DFT results

PSG with a cation fraction P/(P + Si) of 1/9 (model Si₃₂P₄O₇₄), reaction P=O + H2O → P(OH)-OH of one molecule with one P=O bond, at the bond with the lowest transition state found by r2SCAN on r2SCAN+rVV10 geometries (remark: barely checked against measurements; the glass is a bond-switching model; probably about 0.2 eV too low, to judge by coupled cluster on molecules) -> activation barrier (from the molecule's lowest state beside the bond) 1.28 eV
wurtzite-type AlN with calcium substituted on 16.7% and zirconium on 16.7% of the cation sites, (0001) film at +1% biaxial strain, one quasi-random Al32Ca8Zr8N48 cell by r2SCAN+rVV10 -> mean Born effective charge of N (perpendicular to c) -2.75 e, mean Born effective charge of N (along c) -2.89 e